First-principles data

Within rev-vdW-DF2, MoO2Cl2 adsorbed on the Mo (321) facet (remark: this method missed its lab check on binding energies; some starts fell apart, so it may be short-lived) is found to have a harmonic Gibbs free energy of adsorption at 10 Pa and 200 °C of -4.74 eV, a harmonic Gibbs free energy of adsorption at 10 Pa and 300 °C of -4.45 eV and a harmonic Gibbs free energy of adsorption at 10 Pa and 400 °C of -4.16 eV.